First-principles data

Calculations on Cl-substituted, initially bare wurtzite ZnO(10-10) (3.0 O nm⁻² removed, 2 Cl added per O removed) (1.34 nm² slab cell) with r²SCAN+rVV10 (remark: a rebuilt layer, which a real surface needn't reach; from a provisional projection) yield a mean ICOHP of the intact Zn–O back bonds before modification, for surface Zn bonded to 1 Cl of the added atoms of -2.18 eV and a mean ICOHP per intact Zn–O back bond in the modified surface, surface Zn carrying 1 added Cl of -2.10 eV.
With r²SCAN, we obtain for an In atom (bonded to 6 O; to 4 O without the defect; 3.04 Å from the defect) at interstitial H (charge -1; as a hydroxyl; nearest metals Zn at 2.3 Å, In at 2.6 Å, In at 2.7 Å, In at 3.0 Å and In at 3.0 Å) in amorphous In-Ga-Zn-O (In:Ga:Zn = 2:1:1) (remark: such values missed their lab check, which had only other elements; a learned potential made the glass; it may ionize in a larger cell; metals trap two of the electrons, and in HSE06 such forms are almost never as stable as charge +1) an indium-115 quadrupolar coupling C_Q of -177 MHz and an EFG asymmetry parameter η of 0.50.
Calculations on MgO [Fm-3m] (under (110)[1-10] shear, all other stress components relaxed) with RPBE (remark: not checked against measurements; in r2SCAN an instability sets in before the peak) yield a γ<sub>eng</sub> at τ<sub>peak</sub> of 24.5 %.
With ωB97M-V/SMD//B3LYP-D4, we obtain for the GeH(GeH<sub>3</sub>)(OH)-GeH<sub>3</sub> + H<sub>2</sub>O<sub>2</sub> reaction in water (Ge–Ge bond oxidation, Ge cluster model) (3 additional explicit water molecules, 1 M etchant, stepwise oxidation) (remark: this method missed its lab check; the change with temperature is unreliable; ωB97M-V's barriers for Ge and SiGe are far above those from measured etch rates) a maximum Gibbs energy rise from the reactants or any minimum to a later transition state at 80 °C of 160.5 kJ/mol and a log10 of the pseudo-first-order Eyring rate constant per bond in s⁻¹ at 80 °C and 1 mol/L etchant of -10.9.
Calculations on OH on an otherwise clean W(110) surface (molecularly adsorbed at 0.88 per nm²) with r²SCAN+rVV10 yield a shortest O_ads–W_surf bond distance of 2.13 Å and a largest change in O-H bond length on adsorption of -0.009 Å.
With scalar-relativistic MP2, we obtain for an isolated pair of neutral Si and As atoms (lowest electronic state found, relative to the separate atoms) (remark: not checked against measurements) an interatomic potential energy U(r) at r = 1.1 Å of 49.08 eV, an interatomic potential energy U(r) at r = 1.2 Å of 31.99 eV, an interatomic potential energy U(r) at r = 1.3 Å of 20.05 eV, an interatomic potential energy U(r) at r = 1.4 Å of 11.69 eV, an interatomic potential energy U(r) at r = 1.5 Å of 5.939 eV and an interatomic potential energy U(r) at r = 1.6 Å of 2.089 eV.
Calculations on gaseous norbornadiene⁺ (doublet, cation of: bicyclo[2.2.1]hepta-2,5-diene) with ωB97X-D3(BJ) yield a shortest C–C bond of 1.379 Å, a greatest internuclear distance between two C atoms bonded to each other of 1.546 Å, a shortest C–H bond length of 1.093 Å and a maximum C–H bond length of 1.100 Å.
Calculations on Rh(100) with subsurface interstitial O (6 O* per cell, areal density 10.4 nm⁻², weakest-binding one moved to its minimum-energy site 2.15–4.3 Å under the surface, other O* staying adsorbed) with BEEF-vdW on rescaled rev-vdW-DF2 geometries (remark: the same calculation in rev-vdW-DF2 missed its lab check on pure metals; the layer reconstructs the surface, and other reconstructions may be lower) yield an energy with respect to surface-adsorbed O of 1.94 eV.
Calculations on SiH3(NMe2) adsorbed on fluorinated monoclinic ZrO2(-111), with 18.0 F per nm² (coverage 0.75 per nm², intact) with HSE06-D3//r²SCAN+rVV10 (remark: not checked against measurements; the surface is metastable, as it has a lower form; a bond of the surface opens) yield an adsorption energy (negative if bound) of -0.78 eV.
Calculations on the gas-phase protolysis Ru(C2H5)Cp(CO)2 + CH3CH(CH3)OH → Ru(CH3CH(CH3)O)Cp(CO)2 + C2H6 with r²SCAN-D4//ωB97X-D3(BJ) (remark: the same calculation in ωB97M-V missed its lab check on transition metals' reaction enthalpies) yield a ΔH of reaction at 298 K of 4.4 kJ/mol.
Calculations on AlN:Mg,Ti (16.7 and 16.7 cat%, respectively), layered hexagonal structure with the layers fixed flat (zero stress, one Al<sub>32</sub>Mg<sub>8</sub>Ti<sub>8</sub>N<sub>48</sub> special quasirandom structure (SQS)) with DFT-LDA (remark: not checked against measurements) yield a relative energy (wurtzite phase = 0) of 32.4 meV per formula unit.
With RPBE//r²SCAN+rVV10, we obtain for the etch step (*Si)SiF3 + F(g) → *Si• + SiF4(g) (F• breaking the last Si-Si back bond; once the site has reacted with 2 F2) on Si(100)-(2×1), with one F on each dimer atom (1.18 nm² cell) (remark: not checked against measurements; its electronic state is in doubt) a reaction energy to the adsorbed products, referenced to the separated reactants, excluding desorption of -4.82 eV and an E<sub>des</sub>(product) of -0.28 eV.
With harmonic transition-state theory on rev-vdW-DF2, we obtain for HN(CH<sub>3</sub>)<sub>2</sub>* → CH<sub>3</sub>NHCH<sub>2</sub>* + H* on the Si-terminated CoSi<sub>2</sub>(111) surface (remark: this method missed its lab check on barriers) a decadic logarithm of the forward rate coefficient in s⁻¹ at 200 °C of 0.2, a decadic logarithm of the forward rate coefficient in s⁻¹ at 300 °C of 2.3, a decadic logarithm of the forward rate coefficient in s⁻¹ at 400 °C of 3.7, a log10(k<sub>rev</sub>/s⁻¹) at 300 °C, per site at unit coverages of 5.3 and a log10 of the reaction probability per incident gas molecule at 300 °C of -4.7.
Calculations on the reaction MoH* + H* → Mo* + H2* on Si-terminated Mo3Si(110) with rev-vdW-DF2 (remark: this method missed its lab check; the saddle is only one stage's, and another may be higher; DFT didn't follow the whole path) yield an energy barrier measured from the isolated adsorbed reactants of 0.93 eV.
Calculations on the reaction Al(CH<sub>3</sub>CH(CH<sub>2</sub>)CH<sub>3</sub>)* → Al* + CH<sub>3</sub>CH(CH<sub>2</sub>)CH<sub>3</sub>* on Al/Sc-terminated Al<sub>3</sub>Sc(111) with harmonic transition-state theory on optB88-vdW//rev-vdW-DF2 (remark: the same calculation in rev-vdW-DF2 missed its lab check on barriers) yield a decadic logarithm of the forward rate coefficient in s⁻¹ at 200 °C of 0.8, a decadic logarithm of the forward rate coefficient in s⁻¹ at 300 °C of 2.9, a decadic logarithm of the forward rate coefficient in s⁻¹ at 400 °C of 4.4 and a log10(k<sub>rev</sub>/s⁻¹) at 300 °C, per site at unit coverages of 6.0.
With LC-ωPBE-D3(BJ)/SMD//B3LYP-D4, we obtain for the aqueous cleavage of the Ga-O bond of Ga(OH)2(H2O)-OIn(OH)2(H2O) (a cluster model of an oxide of In, Ga, Zn or Sn, such as IGZO or ITO) by HF with H3O⁺ (3 more waters included explicitly, 1 mol dm⁻³ etchant with its components already associated, metal first takes up the new ligand) (remark: this method missed its lab check; in ωB97M-V/SMD it lies below a neighboring minimum, so is no barrier from that side; includes the metal's uptake of water; the metal may hold too few waters; forms with a further bridge, which can be much lower, were left out) a ΔG‡ for Ga-O cleavage with H transfer via TS3 measured from the separated reactants at 25 °C of -66.2 kJ/mol.
Calculations on the reaction Mo(CO)6 → Mo(CO)5* + CO at a full inhibitor layer of 2,2,6,6-tetramethyl-3,5-heptanedione (enol) (bound by Hthd + OH* → C11H19O2* + H2O; 1.8 per nm²), less one molecule per cell, on amorphous Al2O3 with 7.2 OH per nm² (1.11 nm² cell) with rev-vdW-DF2//r²SCAN+rVV10 (remark: not checked against measurements; one patch of a glass that a learned potential made; the slab has a lower form) yield a transition-state energy referenced to the reactants at infinite separation of 0.59 eV, an activation energy from the adsorbed state of 1.15 eV, an adsorbed-product state energy with respect to the isolated reactants of -0.03 eV and a reaction energy from the separated reactants to the separated products of 0.16 eV.
Calculations on interstitial H in 2H-WS2 [P63/mmc] (2H polytype, at the measured lattice, charge 0, Cs symmetry, local vibrational mode: the 4th highest of 4, mostly of atoms other than the defect's H, in a phonon gap) with r²SCAN (remark: its lab check passed, but had no case like this) yield a H→D isotope shift of the defect's harmonic vibrational frequency of -7.0 cm-1, a ν(H)/ν(D) (harmonic, H → D at the defect) of 1.030 and an isotopic shift of the harmonic frequency on replacing ³²S with ³⁴S at one site 1.43 Å from the H atom of the defect of -5.6 cm-1.
With r²SCAN, we obtain for the 13 O atoms (those within 4 Å of the defect) at an O vacancy holding one H (charge -1; as H on metal; the missing O was bonded to 1 In and 3 Ga; nearest metals Ga at 2.0 Å, Ga at 2.2 Å, Ga at 2.5 Å, In at 2.5 Å and In at 2.9 Å) in a-InGaZnO<sub>4</sub> (remark: not checked against measurements; a learned potential made the glass; metals trap two of the electrons, and in HSE06 such forms are almost never as stable as charge +1; without the cell's charged background, about 0.2 eV higher per unit of positive charge) an average O 1s XPS binding-energy shift (initial-state approximation, referenced to the same atoms without the defect) of 0.04 eV.
With optB88-vdW//rev-vdW-DF2, we obtain for the reaction Ta(N(CH3)2)4N* + H* → Ta(N(CH3)2)3N* + HN(CH3)2* on N-terminated ε-TaN(10-11) (remark: this method puts whole depositions too far uphill) a reaction energy with each species adsorbed separately of -0.94 eV.
With r²SCAN, we obtain for an O atom (bonded to 1 In and 3 Zn; 3.76 Å from the defect) at an O vacancy (charge +2; the missing O was bonded to 3 In and 1 Zn; nearest metals In at 2.0 Å, In at 2.2 Å, In at 2.6 Å, Zn at 2.8 Å and Zn at 2.9 Å) in amorphous indium zinc oxide with an atomic In:Zn ratio of 1:3 (remark: not checked against measurements; a learned potential made the glass; includes a lasting rearrangement of the glass; without the cell's charged background, about 0.2 eV higher per unit of positive charge; with the core hole its sign may differ) an O 1s XPS binding energy shift (initial-state approximation) referenced to the mean of all O sites in the defect-free film of 0.34 eV and an initial-state O 1s core-level shift (CLS) from the same atom's binding energy in the pristine structure of -0.08 eV.
Calculations on the Langmuir–Hinshelwood step MoF<sub>5</sub>* + SiH<sub>3</sub>* → MoF<sub>4</sub>* + SiH<sub>3</sub>F* on Mo(110) with RPBE//rev-vdW-DF2 (remark: this method puts whole depositions too far uphill) yield a reaction energy with each species adsorbed separately of -0.75 eV.
Calculations on solid In2(C4H10N2O2)(Me)4 (C4H10N2O2 has SMILES CN([O-])CCN(C)[O-]) (molecular crystal, space group Pbcn, 4 formula units per primitive cell, hypothetical packing copied from the Ga analogue) with rev-vdW-DF2 (remark: the real compound may be bridged, and far less volatile) yield a calculated density of 1.940 g/cm^3, a shortest lattice parameter of 7.681 Å, a second-longest unit-cell edge of 11.010 Å and a length of the longest crystallographic axis of 16.519 Å.
With transition-state theory on r²SCAN+rVV10, we obtain for the ligand transfer F* + Hhfac → hfac* + HF, which hands hfac to a top Zr atom (originally bonded to 6 F) on β-ZrF<sub>4</sub> (100) facet (1.54 nm² slab cell) (remark: this method missed its lab check on barriers; the products lie above the transition state) a log10 k (k in s⁻¹) at 150 °C, starting from the adsorbed state of 6.5, a log10 k (k in s⁻¹) at 250 °C, starting from the adsorbed state of 7.7 and a log10 k (k in s⁻¹) at 350 °C, starting from the adsorbed state of 8.5.